According to r2SCAN, Ba12PdAu6 in R-3 has an electron-phonon resistivity at 300 K of 184.9 μΩ-cm.
According to r2SCAN, Ba2LaAuO6 in R-3, No. 148 has a computed E_gap of 2.27 eV.